crystal; symmetry; system; functional; Voronoi spin population of the atom [electrons]
monoclinic HfO2; P21/c; defect pair of F on the O site and Nb on the Hf site, charge 0, spin 1, on the O site with 3 Hf at a mean 2.08 Å, about C1 symmetry, nucleus: Nb with 6 O at 2.09 to 2.27 Å and 1 F at 2.22 Å, part of the defect and with the most spin; r2SCAN on HSE06 geometries; 1.471